First-principles data

amorphous indium zinc oxide with an atomic In:Zn ratio of 1:2, O atom (bonded to 2 In and 2 Zn; 2.80 Å from the defect) at an O vacancy holding one H (charge +1; as H on metal; the missing O was bonded to 3 In and 2 Zn; nearest metals Zn at 1.9 Å, In at 2.1 Å, In at 2.5 Å, In at 2.7 Å and Zn at 2.7 Å)
functional: LAK on r2SCAN geometries
remark: such values missed their lab check; a learned potential made the glass
quadrupole coupling C_Q of ¹⁷O: -2.20 MHz